Computed values

According to mBJ, LiSr2AgO4 (space group P4/mmm, tetragonal) has a calculated band gap of 1.98 eV.